Rb2Tl2CdBr6 (C2/m, monoclinic) | r2SCAN + spin-orbit coupling | VB spin splitting 0.00 meV | coefficient α of the SOC-induced valence-band spin splitting 0.00 eV Å | CB spin splitting 0.00 meV | coefficient α of the linear-in-k spin splitting in the conduction band 0.00 eV Å
AlPO4 (I-4, tetragonal) | r2SCAN + spin-orbit coupling | VB spin splitting 0.00 meV | CB spin splitting 0.00 meV
Rb2CeTe3 (C2/m, monoclinic) | r2SCAN + spin-orbit coupling | VB spin splitting 0.00 meV | coefficient α of the SOC-induced valence-band spin splitting 0.00 eV Å | CB spin splitting 0.00 meV | coefficient α of the linear-in-k spin splitting in the conduction band 0.00 eV Å
Fr2TiS3 (Cmcm, orthorhombic) | r2SCAN + spin-orbit coupling | VB spin splitting 0.00 meV | coefficient α of the SOC-induced valence-band spin splitting 0.00 eV Å | CB spin splitting 0.00 meV | coefficient α of the linear-in-k spin splitting in the conduction band 0.00 eV Å
LiTlSrF6 (P312, trigonal) | r2SCAN + spin-orbit coupling | VB spin splitting 12 meV | CB spin splitting 0.00 meV
BaCa(BO3)F (Cm, monoclinic) | r2SCAN + spin-orbit coupling | VB spin splitting 0.00 meV | CB spin splitting 0.00 meV
Sn3S2Br2 (C2/m) | r2SCAN + spin-orbit coupling | VB spin splitting 0.00 meV | coefficient α of the SOC-induced valence-band spin splitting 0.00 eV Å | CB spin splitting 0.00 meV | coefficient α of the linear-in-k spin splitting in the conduction band 0.00 eV Å
K4Zn3SnF12 (Im-3m, cubic) | r2SCAN + spin-orbit coupling | VB spin splitting 0.00 meV | coefficient α of the SOC-induced valence-band spin splitting 0.00 eV Å | CB spin splitting 0.00 meV | coefficient α of the linear-in-k spin splitting in the conduction band 0.00 eV Å
Fr3KF4 (Cmmm, orthorhombic) | r2SCAN + spin-orbit coupling | VB spin splitting 0.00 meV | coefficient α of the SOC-induced valence-band spin splitting 0.00 eV Å | CB spin splitting 0.00 meV | coefficient α of the linear-in-k spin splitting in the conduction band 0.00 eV Å
CaTi(PO4)2 (C2/c, monoclinic) | r2SCAN + spin-orbit coupling | VB spin splitting 0.00 meV | coefficient α of the SOC-induced valence-band spin splitting 0.00 eV Å | CB spin splitting 0.00 meV | coefficient α of the linear-in-k spin splitting in the conduction band 0.00 eV Å
TlAg2PO4 (I222, orthorhombic) | r2SCAN + spin-orbit coupling | VB spin splitting 0.00 meV | coefficient α of the SOC-induced valence-band spin splitting 0.06 eV Å | CB spin splitting 3 meV | coefficient α of the linear-in-k spin splitting in the conduction band 0.13 eV Å
CaScInCl6 (P-31c, trigonal) | r2SCAN + spin-orbit coupling | VB spin splitting 0.00 meV | coefficient α of the SOC-induced valence-band spin splitting 0.00 eV Å | CB spin splitting 0.00 meV | coefficient α of the linear-in-k spin splitting in the conduction band 0.00 eV Å
C10H13BiI2O2 (C2/c, monoclinic) | r2SCAN + spin-orbit coupling | VB spin splitting 0.00 meV | coefficient α of the SOC-induced valence-band spin splitting 0.00 eV Å | CB spin splitting 0.00 meV | coefficient α of the linear-in-k spin splitting in the conduction band 0.00 eV Å
Cs2HfSe3 (Cmcm) | r2SCAN + spin-orbit coupling | VB spin splitting 0.00 meV | coefficient α of the SOC-induced valence-band spin splitting 0.00 eV Å | CB spin splitting 0.00 meV | coefficient α of the linear-in-k spin splitting in the conduction band 0.00 eV Å
Na3AlBi2 (Ibam, orthorhombic) | r2SCAN + spin-orbit coupling | VB spin splitting 0.00 meV | coefficient α of the SOC-induced valence-band spin splitting 0.00 eV Å | CB spin splitting 0.00 meV | coefficient α of the linear-in-k spin splitting in the conduction band 0.00 eV Å
NaCaLaF6 (P3) | r2SCAN + spin-orbit coupling | VB spin splitting 0.00 meV | CB spin splitting 3 meV